With r2SCAN, we obtain for Zr₅AlSn₃ (P6₃/mcm) a bulk modulus K of 113 GPa.
Calculations on Sr₂Al₂O₅ (Ima2) with r2SCAN yield a static dielectric constant of 14.6.
Calculations on Mo₂SbS₂ (P2₁/m) with r2SCAN yield a modulus of rigidity of 54 GPa and an E-modulus of 133 GPa.
Calculations on Ag₃CuCl₄ (Pmn2₁) with HSE06 yield a calculated direct band gap of 2.04 eV and a calculated energy gap including spin-orbit interaction of 2.02 eV.